DFT results

| Formula | Symmetry | Functional | Heat of formation [eV atom⁻¹] |
|---|---|---|---|
| MgRh3B | Pm-3m | LAK | -0.42 |